Computed values

Crystal; Symmetry; Method; Result; measured
LuMnPt; P-62m, No. 189; DFT (r2SCAN); "density 12.20 g/cm³; cohesive energy 5.34 eV/atom; states at Fermi level 0.62 per eV per atom"; -
LiPt3O4; Pm-3n, No. 223; DFT (r2SCAN); "density 11.96 g/cm³; cohesive energy 4.65 eV/atom; states at Fermi level 0.12 per eV per atom"; -
nickel diantimonide (NiSb2); I4/mcm, No. 140; DFT (r2SCAN); "density 8.35 g/cm³; cohesive energy 3.09 eV/atom; states at Fermi level 0.57 per eV per atom"; NiSb2 (marcasite, Pnnm): density 8.01 g/cm³ (298 K)
MnSbF8; P-1; r2SCAN+U+rVV10; "density 4.27 g/cm³; energy above competing phases 28 meV/atom"; -
H5B7O8; C2, No. 5; DFT (PBE); "density 0.81 g/cm³; cohesive energy 5.57 eV/atom"; -
LiYZrO4; Pbcm, No. 57; DFT (r2SCAN); "density 4.59 g/cm³; energy above competing phases 78 meV/atom; cohesive energy 6.64 eV/atom"; -
Tb4O4BrCl3; P4mm, No. 99; DFT (PBE); "density 5.81 g/cm³; energy above competing phases 31 meV/atom"; -
2H delafossite AuAlO2; -; DFT (r2SCAN); "density 9.55 g/cm³; energy above competing phases 14 meV/atom; cohesive energy 5.26 eV/atom"; -